First-principles data

the study of adsorption in HSE06+D4 (starting from r2SCAN's structures) run on (01-12) magnesium cyanamide surface in R-3m, #166 finished: adsorption energy of O by HSE06+D4 = 3.39 eV, adsorption energy of S by HSE06+D4 = 1.58 eV
the study of adsorption in HSE06+D4 (starting from r2SCAN's structures) run on La3B6C2N in C2/m, (001) surface finished: adsorption energy of O by HSE06+D4 = -2.046 eV
the study of adsorption in HSE06+D4 (starting from r2SCAN's structures) run on La-Ga compound La3Ga4 in Immm, #71, (112) slab finished: adsorption energy of O by HSE06+D4 = -2.15 eV
the study of adsorption in HSE06+D4 (starting from r2SCAN's structures) run on Sc2Hf3N4 in P-3m1, (10-13) surface finished: adsorption energy of O by HSE06+D4 = -3.70 eV
the study of adsorption in HSE06+D4 (starting from r2SCAN+rVV10's structures) run on chalcopyrite ZnSiP2 in I-42d, (110) surface finished: adsorption energy of O by HSE06+D4 = 0.26 eV, adsorption energy of S by HSE06+D4 = -0.23 eV, adsorption energy of O less that of S by HSE06+D4 = 0.487 eV
the study of adsorption in HSE06+D4 (starting from r2SCAN's structures) run on Zr5Ge4 (zirconium germanide) in P63/mcm, #193, (10-10) slab finished: adsorption energy of O by HSE06+D4 = -2.633 eV
the study of adsorption in HSE06+D4 (starting from r2SCAN's structures) run on (110) chalcopyrite lithium indium telluride surface finished: adsorption energy of O by HSE06+D4 = 1.45 eV
the study of adsorption in HSE06+D4 (starting from r2SCAN's structures) run on Ti3VC4 in Cmmm, (201) surface finished: adsorption energy of O by HSE06+D4 = 0.24 eV
the study of adsorption in HSE06+D4 (starting from r2SCAN+rVV10's structures) run on HgZn3Te4 (mercury zinc telluride) in Pmn21, #31, (010) slab finished: adsorption energy of O by HSE06+D4 = 2.08 eV, adsorption energy of S by HSE06+D4 = 0.50 eV, adsorption energy of O less that of S by HSE06+D4 = 1.583 eV
the study of adsorption in HSE06+D4 (starting from r2SCAN+rVV10's structures) run on CdZn2Te3 (cadmium zinc telluride) in Cc, #9, (010) slab finished: adsorption energy of O by HSE06+D4 = 2.09 eV, adsorption energy of S by HSE06+D4 = 0.48 eV, adsorption energy of O less that of S by HSE06+D4 = 1.614 eV
the study of adsorption in HSE06+D4 (starting from r2SCAN+rVV10's structures) run on ZnHfN2 (zinc hafnium nitride) in P3m1, #156, (11-20) slab finished: adsorption energy of O by HSE06+D4 = 1.37 eV, adsorption energy of S by HSE06+D4 = -0.66 eV, adsorption energy of O less that of S by HSE06+D4 = 2.034 eV
the study of adsorption in HSE06+D4 (starting from r2SCAN's structures) run on WCoSi (tungsten cobalt silicide) in Pnma, #62, (112) slab finished: adsorption energy of O by HSE06+D4 = -1.71 eV
the study of adsorption in HSE06+D4 (starting from r2SCAN+rVV10's structures) run on MgZn4Te5 (magnesium zinc telluride) in P3m1, #156, (11-20) slab finished: adsorption energy of O by HSE06+D4 = 0.94 eV, adsorption energy of S by HSE06+D4 = 0.27 eV, adsorption energy of O less that of S by HSE06+D4 = 0.669 eV
the study of adsorption in HSE06+D4 (starting from r2SCAN+rVV10's structures) run on In3AlSb4 (indium aluminum antimonide) in P-43m, #215, (100) slab finished: adsorption energy of O by HSE06+D4 = 0.24 eV, adsorption energy of S by HSE06+D4 = -0.20 eV, adsorption energy of O less that of S by HSE06+D4 = 0.438 eV
the study of adsorption in HSE06+D4 (starting from r2SCAN's structures) run on Zr5Ge3 (zirconium germanide) in P63/mcm, #193, (0001) slab finished: adsorption energy of O by HSE06+D4 = -3.57 eV
the study of adsorption in HSE06+D4 (starting from r2SCAN+rVV10's structures) run on (010) MgAl2SiN4 surface in Pmn21, #31 finished: adsorption energy of O by HSE06+D4 = 1.52 eV, adsorption energy of S by HSE06+D4 = -0.73 eV, adsorption energy of O less that of S by HSE06+D4 = 2.242 eV
the study of adsorption in HSE06+D4 (starting from r2SCAN+rVV10's structures) run on (10-1) Sn4Te3S surface in P2/c, #13 finished: adsorption energy of O by HSE06+D4 = 1.53 eV, adsorption energy of S by HSE06+D4 = 0.33 eV, adsorption energy of O less that of S by HSE06+D4 = 1.198 eV
the study of adsorption in HSE06+D4 (starting from r2SCAN's structures) run on Ni-Cu-Zn compound NiCuZn2 in P4/mmm, #123, (102) slab finished: adsorption energy of O by HSE06+D4 = 0.47 eV, adsorption energy of N by HSE06+D4 = 0.80 eV, adsorption energy of N less that of O by HSE06+D4 = 0.33 eV
the study of adsorption in HSE06+D4 (starting from r2SCAN+rVV10's structures) run on (11-20) ZnAlAsSe surface in R3m, #160 finished: adsorption energy of O by HSE06+D4 = 0.20 eV
the study of adsorption in HSE06+D4 (starting from r2SCAN's structures) run on Sc-Ni-Rh compound Sc4NiRh3 in P4/mmm, #123, (104) slab finished: adsorption energy of O by HSE06+D4 = -2.44 eV, adsorption energy of N by HSE06+D4 = -2.44 eV, adsorption energy of N less that of O by HSE06+D4 = 0.00 eV
the study of adsorption in HSE06+D4 (starting from r2SCAN+rVV10's structures) run on Ag2Al2TeSe3 in C2, (101) surface (remark: at this coverage) finished: adsorption energy of O by HSE06+D4 = 0.80 eV, adsorption energy of O less that of S by HSE06+D4 = 0.784 eV
the study of adsorption in HSE06+D4 (starting from r2SCAN's structures) run on (01-18) Zr3TaC2N2 surface in R-3m, #166 finished: adsorption energy of O by HSE06+D4 = -0.609 eV
the study of adsorption in HSE06+D4 (starting from r2SCAN's structures) run on Nb4Ga2C in Fd-3m, (111) surface finished: adsorption energy of O by HSE06+D4 = -2.85 eV
the study of adsorption in HSE06+D4 (starting from r2SCAN's structures) run on (101) Si2BP surface in I-42d, #122 finished: adsorption energy of O by HSE06+D4 = -2.11 eV
the study of adsorption in HSE06+D4 (starting from r2SCAN's structures) run on Hf3Mo2N3 (hafnium molybdenum nitride) in I4/mmm, #139, (001) slab finished: adsorption energy of O by HSE06+D4 = -0.763 eV
the study of adsorption in HSE06+D4 (starting from r2SCAN's structures) run on YCrB4 (yttrium chromium boride) in Pbam, #55, (211) slab finished: adsorption energy of O by HSE06+D4 = -2.66 eV, adsorption energy of S by HSE06+D4 = -2.98 eV, adsorption energy of O less that of S by HSE06+D4 = 0.323 eV
the study of adsorption in HSE06+D4 (starting from r2SCAN's structures) run on Nb4SiC3 in P63/mmc, (0001) surface finished: adsorption energy of O by HSE06+D4 = -1.977 eV
the study of adsorption in HSE06+D4 (starting from r2SCAN's structures) run on icosahedral boron arsenide (B6As), (01-12) slab, slab: large finished: adsorption energy of O by HSE06+D4 = 0.44 eV, adsorption energy of S by HSE06+D4 = -1.80 eV, adsorption energy of O less that of S by HSE06+D4 = 2.247 eV
the study of adsorption in HSE06+D4 (starting from r2SCAN's structures) run on TlAgS (thallium silver sulfide) in Pnma, #62, (001) slab finished: adsorption energy of O by HSE06+D4 = 2.05 eV, adsorption energy of S by HSE06+D4 = 0.57 eV, adsorption energy of O less that of S by HSE06+D4 = 1.484 eV
the study of adsorption in HSE06+D4 (starting from r2SCAN's structures) run on Hf2AgN (hafnium silver nitride) in P63/mmc, #194, (0001) slab finished: adsorption energy of O by HSE06+D4 = -3.37 eV, adsorption energy of S by HSE06+D4 = -3.86 eV, adsorption energy of O less that of S by HSE06+D4 = 0.49 eV
the study of adsorption in HSE06+D4 (starting from r2SCAN+rVV10's structures) run on (11-20) HgGa4Sb4Te surface in R3m, #160 finished: adsorption energy of O by HSE06+D4 = 0.83 eV, adsorption energy of S by HSE06+D4 = -0.40 eV, adsorption energy of O less that of S by HSE06+D4 = 1.234 eV
the study of adsorption in HSE06+D4 (starting from r2SCAN's structures) run on Nb4AlC3 in P63/mmc, (0001) surface finished: adsorption energy of O by HSE06+D4 = -2.261 eV